DFT results

r2SCAN+rVV10 run on CaCdSb2 [P21/m] finished: crystal density = 6.04 g/cm3, crystal binding energy relative to isolated atoms = 2.91 eV atom⁻¹, N(EF) = 0.095 per eV per atom